[r2SCAN meta-GGA] Hg3CrO4S2 (P21/c, #14): energy above the convex hull = 183 meV/atom, E_coh per atom = 3.17 eV per atom, D_calc = 6.93 g/cm^3, energy of formation including the spin-orbit interaction = -0.960 eV per atom [measured: density = 7.11 g/cm³ (edoylerite, monoclinic, calculated from X-ray cell)]
[r2SCAN+rVV10] CsRbYb2Bi2 (P4mm, #99): energy above the convex hull = 3 meV/atom, E_coh per atom = 2.68 eV per atom, D_calc = 6.40 g/cm^3, energy of formation including the spin-orbit interaction = -0.779 eV per atom